DFT results

[r2SCAN meta-GGA] BeSe [F-43m], cleavage on the (100) plane, cut between atomic planes 1.29 Å apart, with Se outermost on one side and Be on the other: rigid separation energy (at a rigid opening of 1.05 Å) = 2.533 J/m², rigid separation energy (at a rigid opening of 1.4 Å) = 3.533 J/m², rigid separation energy (at a rigid opening of 1.9 Å) = 4.437 J/m², rigid separation energy (at a rigid opening of 2.6 Å) = 4.868 J/m², rigid separation energy (at a rigid opening of 3.6 Å) = 5.019 J/m²
[r2SCAN meta-GGA] NiGa [#221], (100) cleavage, interlayer spacing 1.44 Å at the cut, Ga termination on one face and Ni on the other (remark: r2SCAN probably overstates the clean faces' magnetism): rigid separation energy (at a rigid opening of 0.15 Å) = 0.087 J/m², rigid separation energy (at a rigid opening of 0.3 Å) = 0.321 J/m², rigid separation energy (at a rigid opening of 0.45 Å) = 0.632 J/m², rigid separation energy (at a rigid opening of 0.6 Å) = 0.977 J/m², rigid separation energy (at a rigid opening of 0.65 Å) = 1.097 J/m², rigid separation energy (at a rigid opening of 0.8 Å) = 1.462 J/m²